formula, space group, case, method, theoretical band gap [eV]
Mo15 Se19 Sn2, No. 167, -1% (0001) biaxial strain, DFT (LDA), 0.0